- TaNbN2 (Pmm2): PET-OMat-S (machine-learned potential) energy of formation -1.17 eV/atom
- Sc2V2PtCu (P4/mmm, No. 123): vdW-DF-cx (remark: doubtful: it includes the strain energy of another functional's geometry) energy of formation -0.13 eV/atom
- LiLaIn6 (P4/mmm, No. 123): DFT (PBEsol) energy of formation -0.32 eV/atom
- W2NbGeSi5 (I4mm, No. 107): DFT (PBE) energy of formation -0.32 eV/atom
- In4Ga2P3As3 (Cm): PET-OMat-S (machine-learned potential) energy of formation -0.26 eV/atom
- Cs2AgFeF6 (P-3m1, No. 164): PBE+U energy of formation -2.59 eV/atom
- RuNbO4 (Cmmm, No. 65): LAK (remark: doubtful: it includes the strain energy of another functional's geometry) energy of formation -2.07 eV/atom
- cubic Sb2Pb2O7: DFT (r2SCAN) energy of formation -1.48 eV/atom
- BaSrZrNbO6 (F-43m, No. 216): DFT (r2SCAN) (remark: doubtful: it includes the strain energy of another functional's geometry) energy of formation -3.30 eV/atom
- GeBi2Sb2S7 (P3m1): DFT (LDA) (remark: doubtful: it includes the strain energy of another functional's geometry) energy of formation -0.37 eV/atom
- Sn3Ge3N8 (Imm2): MACE-MPA-0+D3(BJ) (machine-learned potential) energy of formation -0.05 eV/atom
- WTaCSi (R3m): DFT (PBEsol) energy of formation -0.20 eV/atom
- TaTiMo2 (Cmm2, No. 35): MACE-MPA-0 (machine-learned potential) energy of formation -0.06 eV/atom
- HfZrN2 (P4/mmm, No. 123): DFT (PBEsol) energy of formation -1.97 eV/atom
- Bi2AsPO8 (C2, No. 5): DFT (r2SCAN) (remark: doubtful: it includes the strain energy of another functional's geometry) energy of formation -1.73 eV/atom
- Rb3BrI2 (P-3m1): MACE-MPA-0 (machine-learned potential) energy of formation -1.72 eV/atom
- ZrSiC2 (P3m1, No. 156), ordered P3m1 structure with 25% unlike-atom pairs: DFT (PBE) (remark: doubtful: it includes the strain energy of another functional's geometry) energy of formation -0.08 eV/atom
- GaInN2 (P3m1, No. 156): DFT (LDA) energy of formation -0.39 eV/atom
- SnMgO2 (P4mm, No. 99): DFT (r2SCAN) (remark: doubtful: it includes the strain energy of another functional's geometry) energy of formation -1.89 eV/atom
- GaCoO3 (Pm-3m): DFT (PBEsol) energy of formation -0.72 eV/atom
- MgTiSe3 (Cm): DFT (r2SCAN) energy of formation -1.24 eV/atom
- AlB7Sb8 (P-6m2): DFT (LDA) (remark: doubtful: it includes the strain energy of another functional's geometry) energy of formation 0.93 eV/atom
- In4SbBi3 (Pmma, No. 51), ordered Pmma structure with 25% unlike-atom pairs: PBE+D3 (remark: doubtful: it includes the strain energy of another functional's geometry) energy of formation -0.01 eV/atom
- PbIn2ZrO6 (R32, No. 155): SevenNet-l3i5+D3(BJ) (machine-learned potential) energy of formation -1.82 eV/atom
- LiCNi3 (Pm-3m, No. 221): DFT (PBE) energy of formation -0.09 eV/atom
- Ge4SSe2Te (Pmmm, No. 47): PET-OMat-S (machine-learned potential) energy of formation -0.15 eV/atom
- NdMn5In (C2/m, No. 12): DFT (PBE) energy of formation 0.08 eV/atom
- Ti3Mo3Cu7 (R3m, No. 160): DFT (LDA) energy of formation 0.04 eV/atom
- Mn2Mo (P6_3/mmc, No. 194): RPBE (remark: doubtful: it includes the strain energy of another functional's geometry) energy of formation -0.05 eV/atom
- ScBAs2 (P3m1, No. 156): DFT (LDA) energy of formation -0.09 eV/atom
- HfSiC2 (P3m1, No. 156): DFT (r2SCAN) (remark: doubtful: it includes the strain energy of another functional's geometry) energy of formation -0.20 eV/atom
- Cs2PbZnBr6 (Pmm2, No. 25): PET-OMat-S (machine-learned potential) energy of formation -1.40 eV/atom